Calculated properties

C24H20Cl2O2 (P-1) / r2SCAN+rVV10 / hole mass 8° off the a-axis 3.0 m₀ / hole effective mass at 14° from [011] 8.4 m₀ / hole effective mass at 14° from [111̄] 21 m₀